DFT results

[r²SCAN+rVV10] alpha-cristobalite SiO2 (101) surface carrying 4.9 × 10¹⁴ single silanols/cm², band of the umbrella of CH3 bonded to O (mixed with the antisymmetric deformation of CH3 bonded to O; 3 modes per cell) at the reacting site after the step O-H* + Si(nPr)(OMe)3 → O-Si(nPr)(OMe)2* + MeOH, 1.6 nm² cell (remark: not checked against measurements; the product may have lower forms): absolute IR intensity A per cell (E-field perpendicular to the surface) = 0.8 km/mol